amorphous In-Ga-Zn oxide (In:Ga:Zn = 1:1:2), O atom (bonded to 1 In, 1 Ga and 2 Zn; 3.23 Å from the defect) at an O vacancy (charge +2; the missing O was bonded to 1 In, 1 Ga and 2 Zn; nearest metals Zn at 2.4 Å, Zn at 2.4 Å, Ga at 2.6 Å, Zn at 3.3 Å and Ga at 3.4 Å) | r2SCAN (remark: not checked against measurements; a learned potential made the glass; includes a lasting rearrangement of the glass; without the cell's charged background, about 0.2 eV higher per unit of positive charge; with the core hole its sign may differ) | ΔEB(O 1s, initial state) with respect to the pristine-film O average: -0.07 eV | initial-state O 1s core-level binding energy shift relative to the same atom in the defect-free structure: -0.20 eV
gas-phase dissociative electron attachment e⁻ + CoCp(CO)(N2) → Co(CO)(N2) + Cp⁻ | B2GP-PLYP-D3(BJ)//ωB97X-D3(BJ) (remark: not checked against measurements; a ground state's spin is unsure; spin-contaminated) | thermodynamic threshold energy at 0 K: 1.38 eV
amorphous In-Ga-O with In:Ga = 2:1, O atom (bonded to 2 In and 1 Ga; 3.96 Å from the defect) at interstitial H (charge -1; as a hydroxyl; nearest metals In at 2.5 Å, Ga at 2.5 Å, In at 2.6 Å, In at 2.6 Å and In at 2.9 Å) | r2SCAN (remark: not checked against measurements; a learned potential made the glass; it may ionize in a larger cell; metals trap two of the electrons, and in HSE06 such forms are almost never as stable as charge +1; includes a lasting rearrangement of the glass; without the cell's charged background, about 0.2 eV higher per unit of positive charge; with the core hole its sign may differ) | ΔEB(O 1s, initial state) with respect to the pristine-film O average: -0.52 eV | initial-state O 1s core-level binding energy shift relative to the same atom in the defect-free structure: -0.01 eV
InGaZnO4 (amorphous), O atom (of a hydroxyl; neighbours Zn at 2.00 Å (which has 4 O), Zn at 2.15 Å (4 O), In at 2.18 Å (6 O); H at 0.979 Å; 0.98 Å from the defect) at interstitial H (charge +1; as a hydroxyl; nearest metals Zn at 2.5 Å, Zn at 2.5 Å, In at 2.6 Å, Zn at 2.7 Å and Ga at 3.1 Å) | LAK with a full core hole on r2SCAN geometries (remark: such values missed their lab check; a learned potential made the glass; includes a lasting rearrangement of the glass) | defect-induced shift of the same atom's O K-edge onset: 1.57 eV | shift of the intensity-weighted mean energy of the O K-edge absorption vs. the same atom with the defect absent: 0.94 eV
AlN(0001), with NH2 on three in four of the top Al atoms and NH3 on the rest, reaction Ru(dmbd)(CO)3 → Ru(dmbd)(CO)2* + CO (Ru(dmbd)(CO)3 = tricarbonyl(2,3-dimethylbutadiene)ruthenium), 1.00 nm² cell, gas at 10 Pa | transition-state theory on r2SCAN+rVV10 (remark: this method missed its lab check on sticking probabilities; a lower path may exist; the polar slab has an unscreened field; the saddle may be that of another motion) | log10 of net reaction events per site per second at 150 °C, disregarding competing reactions: -15.1 | log10 of net reaction events per site per second at 250 °C, disregarding competing reactions: -12.2 | log10 of net reaction events per site per second at 350 °C, disregarding competing reactions: -10.2 | log10 of net reaction events per site per second at 450 °C, disregarding competing reactions: -8.7
non-crystalline SiO2 of normal mass density from a bond-switching simulation, reaction Si-O + NH3 → Si-NH2 + H-O of one molecule with one Si-O bond, at a typical Si–O–Si linkage of 157°, breaking bond 1.62 Å, target Si bonded to 4 O, leaving O to 2 Si | r2SCAN+rVV10 (remark: barely checked against measurements; the glass is a bond-switching model; probably about 0.2 eV too low, to judge by coupled cluster on molecules) | ETS (vs. free gas + empty glass): 1.96 eV | reaction barrier measured from the molecule's most stable state beside the bond: 2.24 eV
clean ruthenium (0001) surface, reaction Hf(NMe2)4 → C8H23HfN4* + H* (by C-H scission; Hf(NMe2)4 = tetrakis(dimethylamido)hafnium) at a full inhibitor layer of HCOOH (bound by HCOOH → CHO2* + ½ H2; 7.6 per nm²), less one molecule per cell,, surface cell area 1.57 nm² | r2SCAN+rVV10 (remark: the inhibitors move aside, over an unknown barrier) | Bader charge of the reacting C atom at the transition state: 0.60 e | Bader charge of the reacting H atom at the transition state: -0.13 e
OH adsorbed on fluorinated α-Al2O3(0001), with 15.3 bridging F per nm², coverage 0.73 per nm², intact | r2SCAN+rVV10 | E_def(surface): 0.01 eV | molecular deformation energy on adsorption: 0.00 eV | interaction energy of the deformed adsorbate and surface: -0.16 eV | Ec^nl contribution to E_ads: -0.07 eV | change in vibrational zero-point energy (ZPE) due to adsorption: 0.03 eV | highest harmonic vibrational frequency of the adsorbate: 3706 cm-1
orthorhombic nickel monosilicide (Pnma), vanadium incorporated on the nickel sublattice | r2SCAN + defect scattering theory (remark: not checked against measurements) | average residual resistivity per at.% over crystal directions, dilute limit: 29.8 μΩ cm per at.% | a-axis residual resistivity per atomic percent in the dilute limit: 24.7 μΩ cm per at.% | dρ_0,b/dc (c → 0): 29.9 μΩ cm per at.% | dilute-limit defect resistivity per at.% for current along c: 34.7 μΩ cm per at.%
amorphous In-Ga-Zn oxide (In:Ga:Zn = 3:2:1), In atom (bonded to 6 O at 2.12 to 2.28 Å), defect-free, quenched sample 2 | r2SCAN with semicore states (remark: such values missed their lab check, which had only other elements; a learned potential made the glass; the sign means little, as η is near 1) | ¹¹⁵In NQCC (C_Q): 153 MHz
gas-phase reaction Si(CH3)3(OCH3) + Si(O)(OSiH3)3 → Si(CH2)(CH3)2(OCH3) + Si(OH)(OSiH3)3, second reactant: a molecular model of a non-bridging oxygen, which is an Si-O radical; surface modeled: silica | PW6B95-D3(BJ)//ωB97X-D3(BJ) (remark: not checked against measurements) | ΔH‡ (298 K, doublet path, vs. separated reactants): -35.8 kJ mol⁻¹
Al2O3 on GaN(0001), mean line of the regular N atoms inside the GaN in a stack | PBEsol ΔSCF on HSE06 geometries (remark: one small model of the interface; the glass has partly ordered) | N 1s line position on the binding-energy scale (GaN VBM at zero, calibrated to one measured line): 396.20 eV
one Ir atom on a free-standing pristine TaS2 monolayer with the trigonal prismatic 1H structure | r2SCAN+rVV10 on rev-vdW-DF2 geometries (remark: not checked against measurements; noisy, as this method makes the sheet falsely magnetic) | penetration barrier through the sheet from the most stable site: 3.26 eV
amorphous In-Ga-O with In:Ga = 3:1, In atom (bonded to 6 O at 2.13 to 2.23 Å), non-defective cell, melt-quench realization 2 | r2SCAN (remark: such values missed their lab check, which had only other elements; a learned potential made the glass; the sign means little, as η is near 1) | ¹¹⁵In NQCC (C_Q): -73 MHz | electric-field-gradient (EFG) asymmetry η: 0.93
amorphous HfO2 with 6.7×10¹⁴ OH/cm², reaction O-H* + HfCp2Me2 → O-Hf(C5H5)2Me* + CH4 (HfCp2Me2 = bis(cyclopentadienyl)dimethylhafnium) at a full inhibitor layer of (dimethylamino)trimethylsilane (bound by SiMe3(NMe2) + H* → SiC3H9* + C2H7N; 2.5 per nm²), surface cell area 1.19 nm² | HSE06-D3(BJ)//r2SCAN+rVV10 (remark: not checked against measurements; one patch of a glass that a learned potential made) | transition-state level, with the zero of energy at the separated reactants: 1.35 eV | surface reaction barrier starting from the adsorbed state: 2.22 eV | ΔETS, inhibited minus uninhibited surface, each at its best site: 1.83 eV | reaction energy before product desorption, relative to the separated reactants: -0.86 eV | reaction energy from the separated reactants to the separated products: -0.70 eV
surface reaction CH2NH2(ads) → CH2NH(ads) + H(ads) on C49-TiSi2(021) with Si termination (lattice parameters a < c < b) | harmonic transition-state theory on r2SCAN+rVV10//rev-vdW-DF2 (remark: the same calculation in rev-vdW-DF2 missed its lab check on barriers; the surface itself rearranges) | log10(k1/s⁻¹), forward step, T = 200 °C: 1.8 | log10(k1/s⁻¹), forward step, T = 300 °C: 3.7 | log10(k1/s⁻¹), forward step, T = 400 °C: 5.1 | base-10 logarithm of the per-site reverse rate constant in s⁻¹ at 300 °C and unit coverages: 2.9